Simulation summary

compound	system	theory	remark	surface stress along the 7.15 Å cell edge (tensile positive) [N/m]	τ_⊥ (surface stress normal to the 7.15 Å cell edge, tension positive) [N/m]	absolute shear surface stress along the 7.15 Å lattice vector [N/m]
substrate-free HfO2 film 5 cation layers thick, cut parallel to the (111) plane of the non-polar Pbcn crystal	hkl in the 4.9 × 5.7 × 5.2 Å cell setting, NH-for-O substitution at 2 per 48 Å² on each face	r2SCAN+rVV10	not checked against measurements; it may have no barrier to the lower form; only metastable	2.06	1.80	1.71